DFT results

CsRbPdGe₂ (space group P6̄m2); HSE06; calculated E_g^dir 0.854 eV; direction-averaged hole mass m_h (harmonic mean) 0.604 m₀
Sr₂CuO₂I (space group R3̄m); r2SCAN; calculated E_g^dir 2.803 eV